Simulation summary

Compound  Space group  Case  Theory  Remark  Result
the third transition state in the aqueous cleavage of the Si-O bond of SiF3-OSi(OH)3 (a cluster model of SiO2) by HF2⁻  -  4 further explicit waters, etchant at 1 mol/L, associative path; at this point: H transfer  B3LYP-D4/C-PCM  -  distance between the central Si and the leaving O 1.859 Å; imaginary frequency magnitude 627 cm^-1
amorphous In-Ga-Zn oxide (In:Ga:Zn = 10:1:1)  -  O atom (bonded to 2 In and 1 Zn; to 3 In and 1 Zn without the defect; 3.06 Å from the defect) at an O vacancy with one H 2.5 Å away (charge -1; as H on metal; the missing O was bonded to 3 In and 1 Ga; the metals nearest to the vacant site are Ga at 1.6 Å, In at 2.1 Å, In at 2.2 Å, In at 2.4 Å and In at 3.6 Å)  LAK on r2SCAN geometries  such values missed their lab check; a learned potential made the glass; the structure isn't a minimum in HSE06; metals trap two of the electrons, and in HSE06 such forms are almost never as stable as charge +1  ¹⁷O quadrupolar coupling constant C_Q 1.32 MHz
2H-MoSe2  #194  Pt substitutional on Mo (Pt_{Mo})  DD-RSH-CAM  spin-orbit coupling matters here, and is left out; less sure for a partly filled d or f shell; a charge may not be stable  double acceptor level (−/2−) above E_v 1.18 eV; double acceptor level (−/2−) below E_c 0.20 eV
CCCC on (010)-oriented ScSi with a mixed Sc/Si terminating layer (crystal axes chosen so that c < a < b)  -  -  r2SCAN+rVV10//rev-vdW-DF2  the same calculation in rev-vdW-DF2 missed its lab check  energy of formation from CH4(g) and H2(g) 7.47 eV
luzonite Ga3AlAs4  #215  Pt substitutional on Al (Pt_{Al}), chemically ordered alloy  G0W0 from r2SCAN + r2SCAN relaxation energies  spin-orbit coupling matters here, and is left out; less sure for a partly filled d or f shell; a lower state may be missing; not converged with the cell's size; not checked against measurements  donor level (+/0) above E_v 0.49 eV; acceptor level (0/−) above E_v 0.88 eV; double acceptor level (−/2−) above E_v 1.45 eV
CH3 adsorbed on Mo(321) precovered with 1.2 C6H6 per nm²  -  1.67 nm² cell  RPBE//rev-vdW-DF2  the same calculation in rev-vdW-DF2 missed its lab check on clean surfaces  adsorption energy, with more negative values meaning stronger binding -2.27 eV
amorphous In-Ga-Zn oxide (In:Ga:Zn = 2:3:1)  -  In atom (neighbours O at 2.03, 2.11, 2.11 and 2.12 Å; nearest metal Zn at 2.85 Å; 2.0 Å from the defect) at an O vacancy (charge +2; the missing O was bonded to 2 In, 1 Ga and 1 Zn; nearest metals In at 2.0 Å, Zn at 2.0 Å, In at 2.4 Å, Ga at 2.6 Å and Ga at 3.6 Å)  HSE06 ΔSCF on r2SCAN geometries  not checked against measurements; a learned potential made the glass; without the cell's charged background, about 0.2 eV higher per unit of positive charge  In 3d core-level shift (CLS) from the mean In binding energy in the pristine film 0.77 eV
amorphous form of Ga2O3  -  Ga atom (bonded to 5 O; 3.94 Å from the defect) at an O vacancy holding one H (charge +1; as H on metal; the missing O was bonded to 3 Ga; nearest metals Ga at 1.9 Å, Ga at 2.0 Å, Ga at 2.4 Å, Ga at 2.8 Å and Ga at 3.6 Å)  r2SCAN meta-GGA  not checked against measurements; a learned potential made the glass; without the cell's charged background, about 0.2 eV higher per unit of positive charge; with the core hole its sign may differ  ΔE_B(Ga 1s, initial state) with respect to the pristine-film Ga average 0.04 eV; Ga 1s binding energy shift in the initial-state approximation, relative to the same atom without the defect 0.47 eV
amorphous Ga-Zn oxide (Ga:Zn = 1:1)  -  Ga atom (bonded to 5 O at 1.85 to 1.99 Å), defect-free, quenched sample 3  LAK on r2SCAN geometries  such values missed their lab check; a learned potential made the glass  ⁷¹Ga quadrupolar coupling constant C_Q -8.2 MHz
adsorbed S atom on Al3Ti(110) with Al termination  -  1.4 S/nm², most stable site  rev-vdW-DF2  this method missed its lab check on pure metals  energy change on adsorbing one sulfur atom from gaseous H2S, leaving H2 in the gas phase (negative if energy is released) -2.11 eV
H_i in low-density a-InGaZnO4 (ρ = 5.24 g/cm³)  -  sample average  HISS + transition-state theory with r2SCAN prefactors  a learned potential made the glass; the activation energy is too high, to judge by measurements  log10 D (cm²/s) at 100 °C, q = +1 -19.4; log10 D (cm²/s) at 200 °C, q = +1 -15.6; log10 D (cm²/s) at 300 °C, q = +1 -13.1; log10 D (cm²/s) at 400 °C, q = +1 -11.4
MoO2Br2 + HBr → MoO(OH)Br3 (addition, gas phase)  -  -  transition-state theory with Eckart tunneling on r2SCAN-D4//ωB97X-D3(BJ)  not checked against measurements; part of the path wasn't followed, so the barrier may be higher; may be far slower at low pressure  log10 k at 100 °C (high-pressure limit, k in cm³ molecule⁻¹ s⁻¹) -19.4; log10 k at 200 °C (high-pressure limit, k in cm³ molecule⁻¹ s⁻¹) -18.2; log10 k at 300 °C (high-pressure limit, k in cm³ molecule⁻¹ s⁻¹) -17.4; log10 k at 400 °C (high-pressure limit, k in cm³ molecule⁻¹ s⁻¹) -16.8
GaAs  -  O–As defect pair (O_{As}–As_{Ga}), charge -1, atom: As with 3 As at 2.50 to 3.03 Å, 1 Ga at 2.67 Å and 1 O at 2.75 Å, part of the defect  PBEsol ΔSCF on r2SCAN geometries  such values missed their lab check; one k-point can split like atoms by about 0.3 eV; less sure, as charge may have moved towards the hole  As 3d BE shift vs. pristine crystal 0.11 eV
a-In–Ga–Zn–O with cation ratio In:Ga:Zn = 4:1:1  -  O atom (bonded to 1 In, 1 Ga and 1 Zn; 2.88 Å from the defect) at interstitial H (charge -1; as a hydroxyl; nearest metals In at 2.4 Å, Ga at 2.5 Å, In at 2.5 Å, In at 2.6 Å and Zn at 2.7 Å)  r2SCAN meta-GGA  such values missed their lab check; a learned potential made the glass; it may ionize in a larger cell; metals trap two of the electrons, and in HSE06 such forms are almost never as stable as charge +1; includes a lasting rearrangement of the glass  ¹⁷O quadrupolar coupling constant C_Q 5.32 MHz; EFG asymmetry parameter η 0.47
Si–N bond cleavage in the silicon oxynitride cluster model Si(OSiH3)2(NH2)-NHSiH3 by H3PO4 together with H3O⁺ in aqueous solution  -  3 extra explicit H2O, [preassociated etchant] = 1 M, associative mechanism  r2SCAN-D4/SMD//B3LYP-D4  this method missed its lab check  ΔG_PC relative to isolated reactants (T = 25 °C) -54.9 kJ/mol
polar Pca2₁ HfO2 with cation-site Y and anion-site F fractions of 3.12% and 1.56% respectively  -  fully relaxed, single Hf31YO63F SQS  DFT-LDA  not checked against measurements  orientationally averaged ε_∞ 5.10